Formula	Symmetry	Functional	Result
TmPS	Pnma	r²SCAN	electric field gradient V$_{zz}$ at P -11.4 ×10²¹ V/m²; quadrupole asymmetry parameter for phosphorus 0.55
magnesium metagermanate	Pmma	r²SCAN	electric field gradient V$_{zz}$ at Mg 4.69 ×10²¹ V/m²; quadrupole asymmetry parameter for magnesium 0.13; magnitude of the Mg quadrupole coupling constant 22.6 MHz; highest nuclear quadrupole resonance frequency of magnesium 6.75 MHz; electric field gradient V$_{zz}$ at Ge -7.87 ×10²¹ V/m²; quadrupole asymmetry parameter for germanium 0.70
Ba$_{2}$Bi$_{2}$CuZnF$_{14}$	C2/c	r2SCAN+U	electric field gradient V$_{zz}$ at Zn -4.98 ×10²¹ V/m²; quadrupole asymmetry parameter for zinc 0.74; magnitude of the Zn quadrupole coupling constant 14.7 MHz; highest nuclear quadrupole resonance frequency of zinc 4.06 MHz
ScNbCo$_{2}$	P4/mmm	r²SCAN	electric field gradient V$_{zz}$ at Sc -1.77 ×10²¹ V/m²; quadrupole asymmetry parameter for scandium 0.00; magnitude of the Sc quadrupole coupling constant 9.41 MHz; highest nuclear quadrupole resonance frequency of scandium 2.02 MHz; electric field gradient V$_{zz}$ at Nb 3.75 ×10²¹ V/m²; quadrupole asymmetry parameter for niobium 0.00
SrTcO$_{4}$I	C2/m	r2SCAN+rVV10	electric field gradient V$_{zz}$ at Sr -1.20 ×10²¹ V/m²; quadrupole asymmetry parameter for strontium 0.48; magnitude of the Sr quadrupole coupling constant 8.82 MHz; highest nuclear quadrupole resonance frequency of strontium 1.44 MHz; electric field gradient V$_{zz}$ at Tc -1.32 ×10²¹ V/m²; quadrupole asymmetry parameter for technetium 0.76
triclinic W2NbMnLi4O12	P1, triclinic	r2SCAN+U	electric field gradient V$_{zz}$ at Mn -5.16 ×10²¹ V/m²; quadrupole asymmetry parameter for manganese 0.13; magnitude of the Mn quadrupole coupling constant 41.2 MHz; highest nuclear quadrupole resonance frequency of manganese 12.3 MHz; electric field gradient V$_{zz}$ at Nb 5.21 ×10²¹ V/m²; quadrupole asymmetry parameter for niobium 0.61
CrFe$_{2}$Ir$_{3}$	Cmmm	r²SCAN	electric field gradient V$_{zz}$ at Cr -1.42 ×10²¹ V/m²; quadrupole asymmetry parameter for chromium 0.21; magnitude of the Cr quadrupole coupling constant 5.16 MHz; highest nuclear quadrupole resonance frequency of chromium 2.60 MHz
CsGaVF6	P312	r2SCAN+U	electric field gradient V$_{zz}$ at F 7.75 ×10²¹ V/m²; quadrupole asymmetry parameter for fluorine 0.68
Ti9Nb4Al11	Cmmm	r²SCAN	electric field gradient V$_{zz}$ at Nb 1.40 ×10²¹ V/m²; quadrupole asymmetry parameter for niobium 0.93; magnitude of the Nb quadrupole coupling constant 10.8 MHz; highest nuclear quadrupole resonance frequency of niobium 1.67 MHz
CaGeTe$_{2}$	Pm	r2SCAN+rVV10	electric field gradient V$_{zz}$ at Ca -0.32 ×10²¹ V/m²; quadrupole asymmetry parameter for calcium 0.84; magnitude of the Ca quadrupole coupling constant 0.314 MHz; highest nuclear quadrupole resonance frequency of calcium 0.062 MHz; electric field gradient V$_{zz}$ at Ge -1.13 ×10²¹ V/m²; quadrupole asymmetry parameter for germanium 0.71
Sr$_{3}$PdZn$_{3}$	C2/m	r²SCAN	electric field gradient V$_{zz}$ at Pd -4.12 ×10²¹ V/m²; quadrupole asymmetry parameter for palladium 0.61; magnitude of the Pd quadrupole coupling constant 65.7 MHz; highest nuclear quadrupole resonance frequency of palladium 18.5 MHz
double perovskite barium indium tantalate	-	r²SCAN	electric field gradient V$_{zz}$ at Ba 0.00 ×10²¹ V/m²; electric field gradient V$_{zz}$ at In 0.00 ×10²¹ V/m²; electric field gradient V$_{zz}$ at Ta 0.00 ×10²¹ V/m²; electric field gradient V$_{zz}$ at O 3.67 ×10²¹ V/m²; quadrupole asymmetry parameter for oxygen 0.00; magnitude of the O quadrupole coupling constant 2.27 MHz
NaTlCa$_{2}$Cl$_{6}$	R3	r2SCAN+rVV10	electric field gradient V$_{zz}$ at Na 0.20 ×10²¹ V/m²; quadrupole asymmetry parameter for sodium 0.00; magnitude of the Na quadrupole coupling constant 0.507 MHz; highest nuclear quadrupole resonance frequency of sodium 0.254 MHz; electric field gradient V$_{zz}$ at Tl 8.60 ×10²¹ V/m²; quadrupole asymmetry parameter for thallium 0.00
YHfAs$_{2}$	R$\bar{3}$m	r²SCAN	electric field gradient V$_{zz}$ at Y 0.74 ×10²¹ V/m²; quadrupole asymmetry parameter for yttrium 0.00; electric field gradient V$_{zz}$ at Hf -3.58 ×10²¹ V/m²; quadrupole asymmetry parameter for hafnium 0.00; magnitude of the Hf quadrupole coupling constant 292 MHz; highest nuclear quadrupole resonance frequency of hafnium 62.6 MHz
Y$_{6}$P$_{2}$TeSe$_{3}$	C2/m	r²SCAN	electric field gradient V$_{zz}$ at P 0.41 ×10²¹ V/m²; quadrupole asymmetry parameter for phosphorus 0.54; electric field gradient V$_{zz}$ at Te 2.77 ×10²¹ V/m²; quadrupole asymmetry parameter for tellurium 0.38
La$_{3}$Rh$_{4}$Ge$_{2}$	C2/m	r²SCAN	electric field gradient V$_{zz}$ at Ge 6.05 ×10²¹ V/m²; quadrupole asymmetry parameter for germanium 0.16; magnitude of the Ge quadrupole coupling constant 28.7 MHz; highest nuclear quadrupole resonance frequency of germanium 4.77 MHz
NbSbO4	Cm	r²SCAN	electric field gradient V$_{zz}$ at Nb -6.56 ×10²¹ V/m²; quadrupole asymmetry parameter for niobium 0.47; magnitude of the Nb quadrupole coupling constant 50.8 MHz; highest nuclear quadrupole resonance frequency of niobium 8.30 MHz; electric field gradient V$_{zz}$ at Sb -27.2 ×10²¹ V/m²; quadrupole asymmetry parameter for antimony 0.29
CsBe$_{4}$(BO$_{3}$)$_{3}$	Pnma	r²SCAN	electric field gradient V$_{zz}$ at Cs 8.99 ×10²¹ V/m²; quadrupole asymmetry parameter for cesium 0.08; magnitude of the Cs quadrupole coupling constant 0.746 MHz; highest nuclear quadrupole resonance frequency of cesium 0.160 MHz
bromine monochloride	Cmcm	r2SCAN+rVV10	electric field gradient V$_{zz}$ at Br 125 ×10²¹ V/m²; quadrupole asymmetry parameter for bromine 0.08; magnitude of the Br quadrupole coupling constant 936 MHz; highest nuclear quadrupole resonance frequency of bromine 469 MHz; electric field gradient V$_{zz}$ at Cl -26.0 ×10²¹ V/m²; quadrupole asymmetry parameter for chlorine 0.57
ScZr$_{2}$Rh$_{2}$	Cmcm	r²SCAN	electric field gradient V$_{zz}$ at Sc -0.76 ×10²¹ V/m²; quadrupole asymmetry parameter for scandium 0.44; magnitude of the Sc quadrupole coupling constant 4.05 MHz; highest nuclear quadrupole resonance frequency of scandium 0.850 MHz
C$_{16}$H$_{10}$F$_{2}$N$_{2}$	P2$_{1}$/c	r2SCAN+rVV10	electric field gradient V$_{zz}$ at N -10.4 ×10²¹ V/m²; quadrupole asymmetry parameter for nitrogen 0.41; magnitude of the N quadrupole coupling constant 5.14 MHz; highest nuclear quadrupole resonance frequency of nitrogen 4.37 MHz; electric field gradient V$_{zz}$ at F 27.1 ×10²¹ V/m²; quadrupole asymmetry parameter for fluorine 0.19
Ga$_{2}$SiS	I$\bar{4}$2d	r²SCAN	electric field gradient V$_{zz}$ at S 0.87 ×10²¹ V/m²; quadrupole asymmetry parameter for sulfur 0.00; magnitude of the S quadrupole coupling constant 1.46 MHz; highest nuclear quadrupole resonance frequency of sulfur 0.728 MHz
YNiIn	Pnma	r²SCAN	electric field gradient V$_{zz}$ at In 8.98 ×10²¹ V/m²; quadrupole asymmetry parameter for indium 0.79; magnitude of the In quadrupole coupling constant 168 MHz; highest nuclear quadrupole resonance frequency of indium 26.5 MHz
YInSn$_{2}$Br$_{8}$	P2/m	r2SCAN+rVV10	electric field gradient V$_{zz}$ at Y -0.88 ×10²¹ V/m²; quadrupole asymmetry parameter for yttrium 0.45; electric field gradient V$_{zz}$ at In -2.29 ×10²¹ V/m²; quadrupole asymmetry parameter for indium 0.28; magnitude of the In quadrupole coupling constant 42.7 MHz; highest nuclear quadrupole resonance frequency of indium 7.07 MHz